DFT results

crystal; system; functional; outward normal displacement of Au at t = 262.35 fs [Å]; outward normal displacement of Au at t = 346.35 fs [Å]
bare Au(100); recoil ejection of Au from the surface, kick along the outward normal to the Au atom, which has 8 Au-Au bonds to the surface and is outermost, 1.35 nm² cell at 0 K, one trajectory after a recoil of 4.465 eV; r2SCAN molecular dynamics; 3.52; 4.03